Calculated properties

Compound & System & Method & Remark & Result \\
\hline
polar Pca2_1 Hf$_{0.5}$Zr$_{0.5}$O$_2$(001) slab between the (110) faces of two tungsten electrodes shorted together & 8 cation planes thick, ordered alloy, bcc W strained to fit the film, abrupt single-domain model, polarization counted from cubic fluorite, with 1/6 O added for each outermost cation at its top interface, at the top electrode & PBEsol on r²SCAN+rVV10 geometries & the same calculation in r2SCAN+rVV10 missed its lab check; includes any change in the interface's bonding & change in the electron barrier on polarization switching (pointing away from the electrode minus toward it) -0.25 eV \\
amorphous SiOCN containing 11 atomic percent hydrogen (modeled as Si$_{40}$O$_{40}$N$_{18}$C$_{10}$H$_{14}$) & reaction Si-C + HF → Si-F + H-C of one molecule with one Si-C bond, one typical bond, r = 1.84 Å, θ(Si–C–X) = 105°/109°/114°, nearest neighbors of attacked Si: 1 O and 3 C, of leaving C: 2 H and 2 Si & PBE0-D3(BJ) on r²SCAN+rVV10 geometries & the glass is a bond-switching model & calculated gap of the cell at Γ (before the molecule comes) 6.46 eV; calculated gap of the cell at Γ (with the molecule beside it, before it reacts) 6.53 eV; calculated gap of the cell at Γ (at the transition state) 6.47 eV; calculated gap of the cell at Γ (in the product) 6.47 eV \\
isolated neutral C–Bi atom pair & lowest state found, referenced to the free atoms & scalar-relativistic r²SCAN & not checked against measurements & interaction energy (0.5 Å apart) 830.7 eV; interaction energy (0.6 Å apart) 471.9 eV; interaction energy (0.7 Å apart) 278.2 eV \\
gas-phase reaction AlEt2Cl → AlEtCl + Et & - & r²SCAN-D4//PBE0-D3(BJ) & not checked against measurements & bond dissociation enthalpy at 298 K 290.5 kJ/mol \\
clean (010)-oriented NiSi surface (Pnma convention, b shorter than a and c) & surface Ni atom (bonded to 4 Si, and to Se of the adsorbate; 0.1 Å above the adsorbate-free surface's top heavy atom) beside reacted H2Se (split into Se (on Ni and Si) and 2 × H (on Si)), 0.89 nm⁻² coverage & r²SCAN ΔSCF on r²SCAN+rVV10 geometries & its lab check passed, but had no case like this; the thin slab distorts; the surface is metastable, as it has a lower form; other products may be lower & core-level Ni 2p3/2 binding-energy shift (relative to the substrate's own line) -0.74 eV; initial-state part of the Ni 2p3/2 shift (relative to the substrate's own line) -0.68 eV; final-state (screening) part of the Ni 2p3/2 shift (relative to the substrate's own line) -0.06 eV \\
wurtzite-structure GaN containing 16.7 at.% magnesium and 16.7 at.% hafnium relative to total cations & (0001) film, +2% biaxial strain, one Ga$_{32}$Mg$_8$Hf$_8$N$_{48}$ SQS & DFT-LDA & not checked against measurements & static permittivity perpendicular to c (at fixed strain) 10.97; static permittivity along c (at fixed strain) 14.28 \\
α-quartz silicon dioxide & K interstitial next to a C atom occupying an O lattice site, charge 0, C1 symmetry, local vibrational mode: the 2nd highest of 2, in a phonon gap & PBEsol at r²SCAN's lattice & its lab check passed, but had no case like this; may lie within the host's longitudinal optical band & harmonic wavenumber 901 cm-1 \\
the aqueous equilibrium [ReO2(O2)(OH)(H2O)] + H2O2 ⇌ [ReO3(HO2)(H2O2)(H2O)] & ligand, in any protonation state: peroxide & PBE0-D3(BJ)/SMD//B3LYP-D4 with no outer waters & not checked against measurements, and ωB97M-V/SMD's mean absolute error on binding constants is 8.1 log units & log10 of the equilibrium constant at 25 °C -3.5 \\